compound; space group; case; functional; remark; result
ZnS; P6₃mc; +3% biaxial strain in the (0001) plane; PET-OMat-S (machine-learned potential); -; "strain energy per atom 15.92 meV/atom; average in-plane stress (tensile positive) 3.996 GPa"
Fr₂KScCl₆; Fm3̄m; -; AK13; doubtful; hole conductivity effective mass (directional harmonic mean) 6.101 mₑ
TaNbB4; Cmmm; -; HSEsol+SOC; doubtful: it includes the strain energy of another functional's geometry; total energy with respect to the P6/mmm-ordered phase -0.323 meV/atom
HfRh₂Al₅; Cm; -; PET-OMAD-S (machine-learned potential); without LO-TO splitting; top zone-centre optical mode 383 cm^-1
MoCoSi; Pnma; -; PET-OMat-S (machine-learned potential); -; softest optical mode frequency at q = 0 (negative if unstable) 139.3 cm^-1
CsLiSe; Cmcm; -; PBEsol0; -; calculated band gap 3.35 eV
FeCoPd₆; P4/mmm; at 2.5 GPa; DFT-LDA; -; "average DOS within approximately ±0.2 eV of the Fermi level 1.426 states/eV per atom; spin polarization P close to the Fermi level -59.58 %; maximum site-projected spin moment 3.125 Bohr magnetons"
Ba3SrAu2O; P1; -; DFT (PBEsol); -; "ρ_calc 6.905 g/cc; average nearest-neighbor distance 2.823 angstrom; cell parameter a 7.115 angstrom; cell length b 7.246 angstrom; lattice constant c 9.198 angstrom"
W₃Si₂; P4/mbm; +2% biaxial strain in the (001) plane; hybrid DFT (HSE06); -; "average DOS within approximately ±0.2 eV of the Fermi level 0.376 states/eV per atom; strain energy per atom 12.19 meV/atom; average in-plane stress (tensile positive) 6.621 GPa"
Cs4Au2AsP; Amm2; -0.8% uniaxial strain along [100]; hybrid DFT (HSE06); -; average electron effective mass 0.42 mₑ
Ti₃V₂Hf₃; Immm; at 4 GPa; WC; -; average DOS within approximately ±0.2 eV of the Fermi level 1.798 states/eV per atom
HMgOF; Pmn2₁; -; DFT-LDA; -; calculated band gap 4.76 eV
Li₄HgP₂; R3̄m; -; DFT-LDA; doubtful: it includes the strain energy of another functional's geometry; ΔHf -0.55 eV/atom
Fe₄PtNi; P6/mmm; -; DFT (PBEsol); -; volume per atom 11.4 Å3/atom
Fe₂Co₂In; R3̄m; -; DFT (r2SCAN); -; ΔHf 0.01 eV/atom
Ga₄PAsSb₂; Cm; +2.25% shear strain between [001] and [010]; DFT (PBEsol); doubtful: the k-mesh, or the interpolation on it, may be too coarse; average DOS within approximately ±0.2 eV of the Fermi level 0.032 states/eV per atom
Zn₂OCl₂; Fddd; -; MACE-MPA-0+D3(BJ) (machine-learned potential); -; volume per atom 17.1 Å3/atom
C₈H₆Se₂; P2₁/c; at 1.5 GPa; PBEsol+D3(BJ); -; calculated lowest direct band-gap energy E_dir 2.277 eV
Nb4Ir4Ga2BiSb; I-4; +4.5% shear strain between [110] and [001]; hybrid DFT (HSE06); -; "average nearest-neighbor distance 2.575 angstrom; minimum first-shell distance around Nb 2.519 angstrom; distance from Nb to its farthest first-shell neighbor 3.131 angstrom"
Zr3HfCN3; P4/mmm; -; hybrid DFT (HSE06); -; "average DOS within approximately ±0.2 eV of the Fermi level 0.230 states/eV per atom; VRH shear modulus G 190.4 GPa; aggregate Young's modulus Y (VRH) 462.3 GPa; C11 563.5 GPa; C12 121.5 GPa; C13 122.2 GPa"
In₂Al₂PAs₃; Cmm2; -3% biaxial strain in the (001) plane; hybrid DFT (HSE06); -; calculated band gap 1.69 eV
LaAg₅; F4̄3m; -; AM05; -; average DOS within approximately ±0.2 eV of the Fermi level 0.544 states/eV per atom
Ba₄Ca₂SnGeTe₈; C2/m; +1.5% shear strain between [001] and [010]; hybrid DFT (HSE06); -; calculated band gap 2.07 eV
CsInZnSe₂; Cmme; -; DFT (PBEsol); -; ΔHf -0.62 eV/atom